[ωB97M-V//PBE0-D3(BJ)] gas-phase reaction SbH2Br → SbH + HBr (remark: not checked against measurements): reaction enthalpy change, ΔH_rxn (298 K) = 159.9 kJ/mol, reaction Gibbs free energy at 298 K and 1 bar = 124 kJ/mol, reaction Gibbs free energy at 500 K and 1 bar = 100 kJ/mol, reaction Gibbs free energy at 700 K and 1 bar = 75 kJ/mol
[ωB97M-V//ωB97X-D3(BJ)] gas-phase oxidative addition Ru(tmm)(CO)2 + HI → RuH(tmm)I(CO)2, tmm: trimethylenemethane (remark: this method missed its lab check on transition metals' reaction enthalpies; a species has a lower, rearranged form; a species is a high-lying triplet, not what would really form): enthalpy change from reactants to products at 298 K = 32.9 kJ/mol, molar Gibbs energy change on reaction at 100 °C and a pressure of 1 bar = 77.0 kJ/mol, molar Gibbs energy change on reaction at 200 °C and a pressure of 1 bar = 89.2 kJ/mol, molar Gibbs energy change on reaction at 300 °C and a pressure of 1 bar = 101.2 kJ/mol, molar Gibbs energy change on reaction at 400 °C and a pressure of 1 bar = 113.1 kJ/mol